crystal; case; functional; remark; result
first intermediate in the aqueous cleavage of the Zr-O bond of Zr(OSiH3)2(OH)-OSiH3 (a cluster model of a silicate of Zr) by HF2⁻; "3 further explicit waters, etchant at 1 mol/L, a path on which the metal first binds the new group; at this point: with the bond whole and a new group other than water on the metal"; ωB97M-V/SMD//B3LYP-D4; -; "Zr-O Wiberg bond order (bond to the leaving group) 0.79; intrinsic atomic orbital charge on the central Zr 1.73 e; intrinsic atomic orbital charge on the leaving O -0.94 e; Zr-F Wiberg bond order (new bond) 0.61"
bare monoclinic HfO2(-111); C atom (bonded to 3 H and Al, and to Hf of the surface) of intact adsorbed AlMe2(OiPr), coverage 0.76 per nm²; r²SCAN+rVV10; -; "shortest bond length C-H 1.09 Å; longest bond length C-H 1.10 Å; bond length C-Al 2.02 Å; bond length C-Hf (to the surface) 2.83 Å; height above the adsorbate-free surface's top heavy atom 1.9 Å"
β-silicon nitride; C_Si-V_N complex, N site surrounded by 3 Si atoms averaging 1.74 Å away, m_tot(q = 0) = 1 μB, m_tot(q = -1) = 0 μB, q = 0 not in its ground-state configuration; HISS; -; "mass-weighted displacement ΔQ between the charge states (0/-1) 1.22 amu^½ Å; largest displacement of an atom between the charge states (0/-1) 0.25 Å"
amorphous In-Ga-Zn-O (In:Ga:Zn = 1:2:1); "O atom (bonded to 3 In and 1 Ga; to 2 In and 1 Ga without the defect; 3.10 Å from the defect) at an O vacancy holding two H (charge +2; as one H on metal and a hydroxyl; the missing O was bonded to 2 In, 1 Ga and 1 Zn; nearest metals Zn at 2.0 Å, In at 2.2 Å, In at 2.3 Å, Ga at 2.5 Å and In at 3.4 Å)"; LAK on r²SCAN geometries; "such values missed their lab check; a learned potential made the glass; the sign means little, as η is near 1"; quadrupole coupling C_Q of ¹⁷O 2.27 MHz
HfO2:Gd (Pca2₁, 6.25% cation-site substitution, 1.56% of O sites vacant for charge balance); coherent with the (001) plane of the polar phase at +1% biaxial strain, in its own most stable orientation, one SQS supercell (Hf30Gd2O63); DFT (r2SCAN); not checked against measurements; energy relative to the polar Pca21 film -5.7 meV per formula unit
added Sb atom in a-TaN; initial guess: largest voids, structure relaxed, mean across sites; PBEsol on r²SCAN geometries; "the same calculation in r2SCAN missed its lab check; a learned potential made the glass; an estimate, as the glass settled further at some sites; single hops understate the barrier to diffusion"; solution energy at the easiest hop's saddle (against bulk Sb) 5.01 eV
a 3-atom Nb cluster on Rh(111); lowest form found, unreacted with the surface; DFT (PBEsol); "the same calculation in r2SCAN+rVV10 missed its lab check; the program warned about an electronic state"; binding energy per atom against free atoms (positive if bound) 7.44 eV
amorphous GaZnO_x (Ga/Zn = 1/5); "O atom (bonded to 1 Ga and 3 Zn; 3.37 Å from the defect) at interstitial H (charge +1; as a hydroxyl; nearest metals Zn at 2.4 Å, Zn at 2.5 Å, Zn at 2.6 Å, Zn at 2.8 Å and Zn at 2.8 Å)"; DFT (r2SCAN); "such values missed their lab check; a learned potential made the glass"; "quadrupole coupling C_Q of ¹⁷O -2.51 MHz; field-gradient asymmetry η 0.34"